DFT results

formula, case, theory, remark, C_Q (e²qQ/h) of ¹⁷O [MHz]
InGaZnO4 quenched into the amorphous state at 270 K ps⁻¹, "O atom (bonded to 2 In and 2 Zn at 1.90 to 2.23 Å), melt-quench model no. 7, without defects", HSE06 on r2SCAN geometries, such values missed their lab check; a learned potential made the glass, 2.72